First-principles data

crystal & case & functional & remark & net s spin on the atom (in its PAW sphere) [electrons] \\
\hline
melt-quenched amorphous InGaZnO$_{4}$ (quench rate 3 K/ps) & H atom (neighbours Zn at 1.69 Å (which has 4 O), Ga at 2.10 Å (4 O); nearest O at 2.20 and 2.25 Å) with the most spin in its sphere at interstitial H (charge 0; as H on metal; nearest metals Zn at 1.7 Å, Ga at 2.1 Å, Zn at 2.8 Å, Ga at 3.2 Å and In at 3.4 Å) & r²SCAN & a learned potential made the glass; this form is never the stable one in HSE06 & 0.227 \\